Calculated properties

| Crystal | Space group | System | Functional | Remark | Result |
|---|---|---|---|---|---|
| rhombohedral ordered Sc0.5Al0.5N | R-3m, #166 | +3% biaxial strain in the (0001) plane | r2SCAN | - | strain energy Es 29.90 meV/atom; average in-plane normal stress (+ tensile, − compressive) 15.66 GPa |
| tetragonal ordered ZnSe0.5Te0.5 | P-4m2, #115 | +1.5% uniaxial strain along [001], other dimensions held | CHGNet 0.3.0 (machine-learned potential) | - | strain energy Es 1.218 meV/atom; uniaxial stress (tension positive) 0.905 GPa |
| RbK2H2F | I4/mmm | +1.5% biaxial strain in the (001) plane | PET-MAD-S 1.6 (machine-learned potential) | - | strain energy Es 1.511 meV/atom; average in-plane normal stress (+ tensile, − compressive) 0.700 GPa |
| rocksalt gallium(III) nitride | Fm-3m, #225 | +3% biaxial strain in the (110) plane | PET-OMat-S (machine-learned potential) | - | strain energy Es 24.99 meV/atom; average in-plane normal stress (+ tensile, − compressive) 13.09 GPa |
| tetragonal aluminum nitride | P42/mnm, #136 | -3% uniaxial strain along [110] | r2SCAN | - | strain energy Es 9.890 meV/atom; uniaxial stress (tension positive) -9.462 GPa |
| PbCdSnS3 | P3m1 | +1.5% biaxial strain in the (0001) plane | r2SCAN | - | strain energy Es 3.111 meV/atom; average in-plane normal stress (+ tensile, − compressive) 1.396 GPa |
| trigonal Pt5S3Se5Te2 | P3m1, #156 | -3% biaxial strain in the (0001) plane, other dimensions held | rVV10 | doubtful: two programs disagree under rVV10 | strain energy Es 26.36 meV/atom |
| L12 titanium trialuminide | - | +1% biaxial strain in the (001) plane | EAM (force field) | - | strain energy Es 1.697 meV/atom; average in-plane normal stress (+ tensile, − compressive) 1.591 GPa |
| trigonal potassium lutetium selenide (KLuSe2) | P-3m1, #164 | -2% biaxial strain in the (10-10) plane | r2SCAN+D3(BJ)-ATM+SOC | - | strain energy Es 6.512 meV/atom; average in-plane normal stress (+ tensile, − compressive) -1.935 GPa |
| monoclinic BiPbO2F | P21/m, #11 | +1.5% uniaxial strain along [001], other dimensions held | SevenNet-l3i5 (machine-learned potential) | - | strain energy Es 0.808 meV/atom; uniaxial stress (tension positive) 0.834 GPa |
| cubic ordered Mg0.75Hg0.25S | P-43m, #215 | -1.5% uniaxial strain along [001] | LDA | - | strain energy Es 0.455 meV/atom; uniaxial stress (tension positive) -0.386 GPa |
| 2H-WSe2 | P63/mmc | +3.6% shear strain between [11-20] and [0001] | rev-vdW-DF2 | - | strain energy Es 1.344 meV/atom; stress in shear 0.551 GPa |
| rhombohedral Zr3S2Se4 | R3, #146 | +2% uniaxial strain along [0001] | rVV10 | - | strain energy Es 1.162 meV/atom; uniaxial stress (tension positive) 0.707 GPa |
| cubic intermetallic LaCu4In | F-43m, #216 | -2% biaxial strain in the (001) plane | PET-OMat-S (machine-learned potential) | - | strain energy Es 4.628 meV/atom; average in-plane normal stress (+ tensile, − compressive) -2.211 GPa |
| rhombohedral Hg4MgS4Se | R3m, #160 | -1.6% biaxial strain in the (0001) plane | PBEsol+D3(BJ) | - | strain energy Es 3.319 meV/atom; average in-plane normal stress (+ tensile, − compressive) -1.288 GPa |
| scheelite-type scandium vanadate | I41/a, #88 | +0.75% biaxial strain in the (001) plane | SevenNet-0+D3(BJ) (machine-learned potential) | - | strain energy Es 1.108 meV/atom; average in-plane normal stress (+ tensile, − compressive) 2.200 GPa |
| trigonal Zn3MgSe3Te | P3m1, #156 | -1% biaxial strain in the (11-20) plane | PBEsol | - | strain energy Es 1.449 meV/atom; average in-plane normal stress (+ tensile, − compressive) -0.936 GPa |
| antiperovskite AuCa3N | - | +1.2% uniaxial strain along [001] | PET-MAD-S 1.6 (machine-learned potential) | - | strain energy Es 0.971 meV/atom; uniaxial stress (tension positive) 1.158 GPa |
| monoclinic lithium vanadium fluoride (LiVF6) | C2/m, #12 | +2.4% uniaxial strain along [001], other dimensions held | r2SCAN | - | strain energy Es 0.777 meV/atom; uniaxial stress (tension positive) 0.797 GPa |
| hexagonal YSH | P63/mmc, #194 | -1% biaxial strain in the (11-20) plane | PBEsol | - | strain energy Es 2.039 meV/atom; average in-plane normal stress (+ tensile, − compressive) -2.279 GPa |
| B1 potassium fluoride | - | -1.6% biaxial strain in the (111) plane | SCAN | - | strain energy Es 1.907 meV/atom; average in-plane normal stress (+ tensile, − compressive) -0.876 GPa |
| orthorhombic Zn2Mg2STe3 | Pmm2, #25 | +3% uniaxial strain along [100], other dimensions held | PBEsol | - | strain energy Es 5.465 meV/atom; uniaxial stress (tension positive) 2.042 GPa |
| rhombohedral KNbO3 | R3m | +2% biaxial strain in the (0001) plane, other dimensions held | SevenNet-0+D3(BJ) (machine-learned potential) | - | strain energy Es 9.509 meV/atom; average in-plane normal stress (+ tensile, − compressive) 5.381 GPa |
| rhombohedral Ga3In2P4Sb | R3m, #160 | +1.6% biaxial strain in the (0001) plane, other dimensions held | PBEsol | - | strain energy Es 6.006 meV/atom; average in-plane normal stress (+ tensile, − compressive) 2.432 GPa |
| rhombohedral magnesium aluminum gallium oxide (Mg2AlGa3O8) | R-3m, #166 | +4.5% shear strain between [11-20] and [1-100] | MS1 | - | strain energy Es 7.068 meV/atom; stress in shear 4.662 GPa |
| tetragonal AlCu2BS4 | I-4, #82 | -0.8% biaxial strain in the (001) plane | r2SCAN | - | strain energy Es 0.854 meV/atom; average in-plane normal stress (+ tensile, − compressive) -1.077 GPa |
| Na2TlNbO4 | I-42m | -1% biaxial strain in the (001) plane | PBEsol | - | strain energy Es 0.589 meV/atom; average in-plane normal stress (+ tensile, − compressive) -0.557 GPa |
| anatase TiO2 | I41/amd | -0.8% biaxial strain in the (001) plane | PBEsol | - | strain energy Es 1.324 meV/atom; average in-plane normal stress (+ tensile, − compressive) -2.205 GPa |
| HgZn3STe3 | P3m1 | +2.4% biaxial strain in the (10-10) plane, other dimensions held | PBEsol+U | - | strain energy Es 10.55 meV/atom; average in-plane normal stress (+ tensile, − compressive) 2.562 GPa |
| trigonal Hg2Mg2Se3Te | P3m1, #156 | +2% biaxial strain in the (0001) plane | AM05 | - | strain energy Es 5.365 meV/atom; average in-plane normal stress (+ tensile, − compressive) 1.440 GPa |
| rhombohedral GaCdSbTe | R3m, #160 | +2.25% biaxial strain in the (0001) plane | PBEsol | - | strain energy Es 7.821 meV/atom; average in-plane normal stress (+ tensile, − compressive) 1.821 GPa |
| antiperovskite Sr3NSb | Pm-3m, #221 | -2% biaxial strain in the (001) plane | SevenNet-l3i5 (machine-learned potential) | - | strain energy Es 7.225 meV/atom; average in-plane normal stress (+ tensile, − compressive) -2.103 GPa |